Computed values

* tetragonal Cl$_{3}$CuLi$_{2}$ in No. 139: TASK effective mass of electrons 0.46 m0
* monoclinic C$_{2}$H$_{6}$Hg in No. 14: rev-vdW-DF2 effective mass of electrons 0.87 m0
* tetragonal CdGeRb$_{2}$Te$_{4}$ in No. 121: GGA-PBEsol effective mass of electrons 0.32 m0
* tetragonal Ca$_{2}$H$_{4}$Pd in No. 139: LDA effective mass of electrons 0.20 m0
* NaAu3HfTe4 in P-43m: GGA-PBEsol effective mass of electrons 0.12 m0
* triclinic C$_{14}$H$_{10}$N$_{4}$O$_{4}$ in No. 2, at a pressure of 1 GPa: r2SCAN+rVV10 effective mass of electrons 3.02 m0
* monoclinic C$_{12}$H$_{12}$S$_{4}$ in No. 14: LDA effective mass of electrons 4.01 m0
* CsBiSSe in R3m, -0.8% biaxial strain in the (0001) plane: r2SCAN+SOC effective mass of electrons 0.25 m0
* rhombohedral BSe in No. 166, at a pressure of 4 GPa: rev-vdW-DF2 effective mass of electrons 0.31 m0
* tetragonal GeMn$_{2}$Se$_{4}$ in No. 121, -2.4% axial strain along [001] at fixed cross-section: GGA-PBEsol effective mass of electrons 0.80 m0
* cubic Ge$_{2}$HfO$_{6}$Sr in No. 216: r²SCAN (remark: doubtful) effective mass of electrons 0.39 m0
* monoclinic O in No. 12, at a pressure of 3 GPa: r²SCAN (remark: doubtful) effective mass of electrons 1.38 m0
* monoclinic S$_{4}$SeSr$_{6}$Te in No. 12: SCAN (remark: doubtful) effective mass of electrons 0.41 m0
* orthorhombic La$_{3}$NbO$_{7}$ in No. 63: GGA-PBEsol (remark: doubtful) effective mass of electrons 1.46 m0
* monoclinic C$_{16}$H$_{6}$F$_{4}$N$_{2}$O$_{2}$ in No. 14, at a pressure of 6 GPa: r2SCAN+D3(BJ)-ATM (remark: doubtful) effective mass of electrons 3.91 m0
* c-Hf$_{3}$N$_{4}$: MGGAC effective mass of electrons 0.40 m0